First-principles data

formula	space group	method	result	measured
LaYAl2	Imm2	r2SCAN	DOS at the Fermi level 0.46 per eV per atom	-
InAlP2	I-42d	GW (G0W0 from r2SCAN)	calculated Eg 2.57 eV	Al0.5In0.5P (alloy, F-43m): smallest direct gap 2.61 eV (film, 6e+17 carriers per cm³, p-type cladding layer in laser structure, photoreflectance)
Sr3RuN3	Cmcm	r2SCAN	convex hull distance ΔE_hull 0.0 meV atom⁻¹; cohesive energy (E_coh) 4.44 eV per atom; density 5.25 g/cm³	-
Ra6Te5S	C2/m	r2SCAN+rVV10	average volume of radium atoms by Bader partitioning 34.5 Å3; average volume of tellurium atoms by Bader partitioning 57.7 Å3; average volume of sulfur atoms by Bader partitioning 43.8 Å3	-